DFT-HSE06 predicts that Cd2SnGeAs4 in I-4 has a calculated smallest direct gap of 0.352 eV.
r2SCAN+D3(BJ)-ATM gives ScLuY2O6(001) in P21/c, monoclinic (8.6 Å thick) a calculated smallest direct gap of 3.439 eV.
TASK predicts that AgNaC2(110) in P4/mmm, tetragonal (7.9 Å thick) has a calculated smallest direct gap of 3.165 eV.
DFT (LDA) predicts that BiNa2Rb(100) in Pmmn, orthorhombic (10.9 Å thick) has a calculated smallest direct gap of 0.394 eV.
HISS+SOC predicts that SnTi2O6 in P-31m, trigonal has a calculated smallest direct gap of 4.844 eV.
DFT (LDA) gives ordered Cd0.5Zn0.5S in Pmc21, orthorhombic a calculated smallest direct gap of 1.183 eV.
DFT-HSE06 gives Ba2SbSnP(100) in P21/m, monoclinic (7.4 Å thick) a calculated smallest direct gap of 0.987 eV.
DFT-HSE06 gives rutile SnO2(101) in P42/mnm, tetragonal (5.3 Å thick) a calculated smallest direct gap of 2.408 eV. When SnO2 (P42/mnm) is measured, the band gap is 3.5 eV (n-type electrode).